DFT results

ZnMnCr2O6 [No. 146] | GGA-PBE | density 5.39 g/cm³ | energy above competing phases 49 meV/atom | cohesive energy 4.96 eV/atom
bct5 Si [No. 139] | GGA-PBE | density 2.65 g/cm³ | energy above competing phases 286 meV/atom | cohesive energy 4.27 eV/atom | states at Fermi level 0.32 per eV per atom [experimental value: Si (Fd-3m): cohesive energy = 450 kJ/mol, or 4.66 eV per atom (enthalpy of sublimation); Si (α): density = 2.33 g/cm³ (298 K)]
Ac2ThO4I2 [No. 139] | r2SCAN+rVV10 | density 7.93 g/cm³ | energy above competing phases 42 meV/atom | cohesive energy 6.59 eV/atom
TaReB [No. 189] | GGA-PBE | density 16.55 g/cm³ | energy above competing phases 29 meV/atom | cohesive energy 7.96 eV/atom | states at Fermi level 0.60 per eV per atom